First-principles data

compound & space group & case & functional & remark & result \\
\hline
amorphous 5:1:6 indium-gallium-zinc oxide & - & O atom (bonded to 1 In and 3 Zn; 3.49 Å from the defect) (the higher in coupling of 2 such) at an O vacancy holding one H (charge -1; as H on metal; the missing O was bonded to 2 In and 2 Zn; nearest metals Zn at 1.8 Å, In at 2.0 Å, Zn at 2.3 Å, In at 2.7 Å and In at 3.7 Å) & HSE06 on r²SCAN geometries & such values missed their lab check; a learned potential made the glass; it may ionize in a larger cell; metals trap two of the electrons, and in HSE06 such forms are almost never as stable as charge +1 & quadrupole coupling C_Q of ¹⁷O 3.18 MHz \\
α-cristobalite SiO2(101) with 4.9 single silanols per nm² & - & band of the bend of OH bonded to Si (mixed with the motion of the slab's own bonds; Si-O stretch of OH bonded to Si; the 3rd highest in wavenumber of 3 such; one mode per cell) at the reacting site after the step Mo(CO)6 → Mo(CO)5* + CO, 1.6 nm² cell & PBEsol & not checked against measurements; the product may have lower forms; less sure, as it couples to atoms that were held & infrared intensity (per cell, field normal to the surface) 36 km/mol \\
Ru(chd)(CO)2 adsorbed on Ru(0001) & - & chd: 1,3-cyclohexadiene & r²SCAN+rVV10//rev-vdW-DF2 & the same calculation in rev-vdW-DF2 missed its lab check & formation energy (against Ru(s), CH4(g), H2O(g) and H2(g)) 7.85 eV \\
CuCl* + B* -> Cu* + BCl* on copper(111) & - & - & harmonic transition-state theory on optB88-vdW//rev-vdW-DF2 & the same calculation in rev-vdW-DF2 missed its lab check on barriers; the saddle is only one stage's, and another may be higher; DFT didn't follow the whole path & log10 of the backward rate constant in s⁻¹ (300 °C, per site at unit coverages) 4.1 \\
surface reaction AlH(CH$_{3}$)$_{2}$_ads → Al(CH$_{3}$)$_{2}$_ads + H_ads on Al$_{3}$Sc(111), Al/Sc termination & - & - & harmonic transition-state theory on r²SCAN+rVV10//rev-vdW-DF2 & the same calculation in rev-vdW-DF2 missed its lab check on barriers & log10 of the forward rate constant in s⁻¹ (200 °C) 12.9; log10 of the forward rate constant in s⁻¹ (300 °C) 12.8; log10 of the forward rate constant in s⁻¹ (400 °C) 12.8; log10 of the backward rate constant in s⁻¹ (300 °C, per site at unit coverages) 10.2; log10 of the reaction probability per collision from the gas (300 °C) 0.0 \\
a-Si$_{3}$N$_{4}$ with 4.3 NH$_{2}$/nm² and 4.3 NH/nm² & - & reaction Mo(CO)6 → Mo(CO)5* + CO at a full inhibitor layer of trichloro(propyl)silane (bound by Si(nPr)Cl3 + H* → SiC3H7Cl2* + HCl; 2.6 per nm²), less one molecule per cell,, lateral cell area 1.16 nm², under 10 Pa of gas & transition-state theory on optB88-vdW//r²SCAN+rVV10 & not checked against measurements; its edge-sharing tetrahedra may be unusually reactive; one patch of a glass that a learned potential made; the slab has a lower form; with estimated vibrations & log10 of the net rate per site in s⁻¹, ignoring competing reactions (150 °C) -15.6; log10 of the net rate per site in s⁻¹, ignoring competing reactions (250 °C) -12.7; log10 of the net rate per site in s⁻¹, ignoring competing reactions (350 °C) -10.7 \\
m-HfO$_{2}$($\bar{1}$11), initially bare, θ(HBr) = 5.3 nm⁻² & - & reaction HBr(g) → HBr(surface, split or whole), cell area 1.31 nm² & rev-vdW-DF2//r²SCAN+rVV10 & not checked against measurements; a rebuilt layer, which a real surface needn't reach & mean reaction energy (from zero up to this coverage) -1.44 eV; mean reaction energy (from 3.1 per nm² up to this coverage) -0.97 eV \\
gas-phase dissociative ionization e⁻ + Al(NEt2)3 → Al(NEt2)2⁺ + NEt2 + 2 e⁻ & - & - & B2GP-PLYP-D3(BJ)//ωB97X-D3(BJ) & not checked against measurements & thermochemical threshold energy at 0 K 9.46 eV \\
a 3-atom Ni cluster on bare MgO(100) & - & unreacted with the surface & r²SCAN+rVV10 & this method missed its lab check & energy of the heaped or upright form less the flat-lying form -0.26 eV \\
a free-standing (001) film of 6 cation layers cut from polar orthorhombic (Pca21) HfO2 & - & polar axis c, 1×2 cell, with 2 × (OH⁻ added on the positive face and H⁺ added on the negative face), doped with 2 Al for Hf and 1 O vacancy per 52 Å² cell, dopants in the outermost cation layer at the polarization's positive face & PBEsol on r²SCAN+rVV10 geometries & not checked against measurements; includes a lasting rearrangement of the host & solution energy (taking up corundum and giving off monoclinic HfO2) 0.251 eV per Al \\
Tb-substituted polar orthorhombic Hf$_{0.5}$Zr$_{0.5}$O$_{2}$ with Tb on 12.5% of cation sites and 3.12% of the O sites vacant to compensate it & - & unstressed, disorder represented by a single Hf$_{14}$Zr$_{14}$Tb$_{4}$O$_{62}$ quasirandom cell & r²SCAN+rVV10 & - & effective coordination number of O 3.3; mean bond length of O 2.145 Å \\
AlMeCl2 adsorbed on TiN(111), with a full layer of NH in the places of the next N & - & intact molecule, surface coverage 1.08 nm^-2 & vdW-DF2 & not checked against measurements; an idealized termination; counts from the monomer, though the vapour can be largely dimers & adsorption energy (negative if bound) -1.11 eV \\
amorphous indium zinc oxide with an atomic In:Zn ratio of 1:3 & - & O atom (bonded to 2 In and 2 Zn; to 2 In and 1 Zn without the defect; 3.48 Å from the defect) at an O vacancy (charge 0; the missing O was bonded to 2 In and 2 Zn; nearest metals Zn at 1.5 Å, In at 1.9 Å, In at 2.4 Å, Zn at 2.6 Å and Zn at 3.0 Å) & LAK on r²SCAN geometries & such values missed their lab check; a learned potential made the glass; it may ionize in a larger cell; includes a lasting rearrangement of the glass; the sign means little, as η is near 1 & quadrupole coupling C_Q of ¹⁷O -3.02 MHz \\
reaction AlH(Me-amd)* → Al(Me-amd)* + H* on Al-terminated θ-CuAl2(001) & - & Me-amd: N,N'-dimethylacetamidinate & rev-vdW-DF2 & - & Al-H distance in the transition state (breaking bond) 2.65 Å; magnitude of the transition state's imaginary frequency (rigid slab) 20 cm-1; zero-point correction to the forward barrier 0.00 eV \\
amorphous 5:1:3 indium-gallium-zinc oxide & - & O atom (bonded to 2 In and 1 Zn; 2.90 Å from the defect) at an O vacancy holding one H (charge -1; as H on metal; the missing O was bonded to 2 In, 1 Ga and 1 Zn; nearest metals In at 1.8 Å, In at 1.9 Å, In at 2.7 Å, In at 3.3 Å and Ga at 3.6 Å) & HSE06 on r²SCAN geometries & such values missed their lab check; a learned potential made the glass; it may ionize in a larger cell; metals trap two of the electrons, and in HSE06 such forms are almost never as stable as charge +1 & quadrupole coupling C_Q of ¹⁷O 3.60 MHz \\
Sb_4/W$_{2}$N(001), tetragonal β-Mo$_{2}$N prototype, unterminated & - & lowest-energy geometry found, no chemical reaction with the support & PBEsol & the same calculation in r2SCAN+rVV10 missed its lab check; the surface is metastable, as it has a lower form & binding energy per atom against isolated adatoms (positive if bound) -0.65 eV; energy to detach one atom as an isolated adatom -0.17 eV; binding energy per atom against free atoms (positive if bound) 4.60 eV; energy to split into adsorbed clusters of 2 and 2 atoms 2.05 eV \\
amorphous 4:2:3 indium-gallium-zinc oxide & - & O atom (bonded to 2 In and 2 Zn; 2.62 Å from the defect) at an O vacancy holding two H (charge 0; as two H on metals; the missing O was bonded to 3 In and 1 Zn; nearest metals Zn at 2.1 Å, In at 2.2 Å, In at 2.3 Å, In at 2.5 Å and Zn at 3.1 Å) & HSE06 on r²SCAN geometries & such values missed their lab check; a learned potential made the glass & quadrupole coupling C_Q of ¹⁷O 2.97 MHz \\
rearranged form of amorphous InGaZnO4 with OH, after replacing 6.9 OH per nm² by Br & - & reaction OH(surface) + HBr(g) → Br(surface) + H2O(g), 1.16 nm² cell & RPA@PBEsol//r²SCAN+rVV10 & not checked against measurements; a rebuilt layer, which a real surface needn't reach; one patch of a glass that a learned potential made & mean reaction energy (from zero up to this coverage) -0.50 eV \\
interstitial Ru in amorphous Ni$_{50}$Zr$_{50}$ & - & initial guess: largest voids, structure relaxed, mean across sites & PBEsol on r²SCAN geometries & the same calculation in r2SCAN missed its lab check; a learned potential made the glass; other atoms move most in some hops; some hops don't start from their lowest state; single hops understate the barrier to diffusion & barrier of the easiest single hop 0.87 eV \\
Al(N(CH3)2)3F adsorbed on Al/Ir-terminated IrAl(110) & - & - & rev-vdW-DF2 & this method missed its lab check & formation energy (against Al(s), CH4(g), NH3(g), HF(g) and H2(g)) 0.90 eV \\
Y(SH) → Y + SH (gas phase) & - & - & B2GP-PLYP-D3(BJ)//ωB97X-D3(BJ) & not checked against measurements; an atom's spin-orbit lowering may be too small & bond dissociation energy at 0 K 3.97 eV \\
diamond cubic Si & Fd-3m & interstitial C next to interstitial F, charge -1, atom: F with 1 Si at 1.67 Å, part of the defect & PBEsol ΔSCF on r²SCAN geometries & such values missed their lab check, which had only other elements; one k-point can split like atoms by about 0.3 eV & core-level F 1s binding-energy shift (relative to interstitial F at charge +1) -2.60 eV \\
Mo on W's site in free-standing monolayer 2H-WTe2 & - & - & r²SCAN+rVV10 & not checked against measurements & formation energy when neutral (from bcc Mo and bcc W) -0.68 eV \\
Ga$_{2}$O$_{3}$ (amorphous) & - & reaction Ga-O + H2O → Ga-OH + H-O of one molecule with one Ga-O bond, one bond chosen for a low-lying TS, d(Ga–O) = 1.89 Å, ∠Ga–O–Ga = 103° and 118° from this bond, 5 O on the attacked Ga, 3 Ga on the leaving O & r²SCAN+rVV10 & not checked against measurements; a learned potential made the glass; other bonds change too; the search is unsure in glasses with a metal & energy of the molecule beside the bond before it reacts (relative to the free gas and the empty glass) -0.65 eV \\